DFT results

compound	symmetry	theory	remark	bulk modulus [GPa]
cubic AuAgNa6O2	No. 225	PBEsol	-	33
monoclinic Rh4Co3FeSc4	No. 10	PET-OMat-S (machine-learned potential)	-	131
PtPdGe2	Pmc21	PET-OMat-S (machine-learned potential)	-	132
monoclinic ordered Mg0.25Cd0.5Zn0.25S	No. 6	PBEsol	-	63
monoclinic Cu4AgNi	No. 8	EAM (force field)	doubtful: it relaxed to a cell whose proportions differ from the given one's by over 8%	89
KAgIn2Se2	P-3m1	PBE	-	34
monoclinic AsP2N5	No. 8	PBEsol	-	110
Mg3Cd2BeZn2S8	Cmm2	PET-OMat-S (machine-learned potential)	-	61
In2Ga5P7	Imm2	SevenNet-0 (machine-learned potential)	-	69
monoclinic ordered Ta1.5Nb0.5O5	No. 6	PBE	-	20
hexagonal Mo2WNbS8	No. 187	GFN1-xTB (tight binding)	-	56
monoclinic ordered Al0.6In0.2Ga0.2As	No. 6	PET-OMAD-S+D3(BJ) (machine-learned potential)	-	69